{"compound": "one Ar guest atom on free-standing monolayer 1H-MoSe2 in which one Se of the top face is swapped for O", "method": "r²SCAN+rVV10", "remark": "r2SCAN+rVV10 missed its lab check on the few such cases measured; bonds of the sheet break open; new bonds form within the sheet; assumes that the spin changes freely", "barrier to pass through the sheet from the upper-side physisorption well [eV]": 8.66}